Simulation summary

At the HSE06 hybrid DFT level, OsI2Cl8 (C2/m) shows a calculated smallest valence-to-conduction band separation at the same k-point of 0.54 eV.